r2SCAN meta-GGA predicts that Gd on the Si site in 4H-SiC (polytype 4H, cubic (k) Si lattice site, charge state q = -1) has a distance from Gd to C (the 3 nearest C) of 2.23 Å, a stretching force constant between Gd and C (the 3 nearest C) of 12.5 eV/Å², a distance from Gd to C (the 4th nearest C) of 2.26 Å and a stretching force constant between Gd and C (the 4th nearest C) of 11.2 eV/Å².